Computed values

Crystal, System, Theory, Remark, Angle between the outgoing direction of the reflected Ar and the surface normal [degrees], Scattering angle θ of reflected argon (from the direction of incidence) [degrees]
graphite (0001) substrate, "one impact of a neutral 5 eV Ar atom, incident angle 60° (0° = normal), undeflected path 1.62 Å from one C and 0.99 Å from a second, both in the topmost layer, sample at 0 K", r2SCAN molecular dynamics, "not checked against measurements; one trajectory, not a mean", 67, 53